Q: What does r²SCAN+rVV10 give for N-doped monoclinic Hf0.5Zr0.5O2 (P21/c) with N on 6.25% of anion sites and charge-compensating vacancies on 3.12% of O sites (fully relaxed, single Hf16Zr16O58N4 SQS)?
A: The tr(ε^S)/3 (static, relative) is 18.2, the lowest principal clamped static permittivity ε^S is 15.8, the intermediate principal static κ at fixed strain is 19.2 and the ε_max^S (static, largest principal value) is 19.5.

Q: What does rev-vdW-DF2//r²SCAN+rVV10 give for the reaction O-H* + MoOF4 → O-MoOF3* + HF at a full inhibitor layer of aniline (bound by aniline + OH* → C6H6N* + H2O; 4.5 per nm²), less one molecule per cell, on amorphous Al2O3 with 7.2 OH per nm² (1.11 nm² cell) (remark: not checked against measurements; one patch of a glass that a learned potential made; other bonds change too; the slab has a lower form)?
A: The reaction energy from the separated reactants to the separated products is -0.23 eV.

Task: estimate the r2SCAN meta-GGA result for Si substituting for Rh at the coincidence interface of RhAl(110) with O-terminated α-quartz SiO2(0001) (substituting on the most compressed Rh site, one solute atom per 1.25 nm², matched at 10:6 surface cells, rotated by 0°, SiO2 strained by 0.9% and -1.1%) (remark: not checked against measurements; an idealized interface, with no sites tried inside the SiO2; the partner has distorted).
Answer: segregation energy relative to a substitutional site in bulk RhAl (negative = favorable segregation) -1.18 eV

Q: What does HSE06 on r²SCAN+rVV10 geometries give for bulk orthorhombic Pca2_1 ZrO2 (unstressed) (remark: not checked against measurements)?
A: The theoretical band gap is 5.53 eV.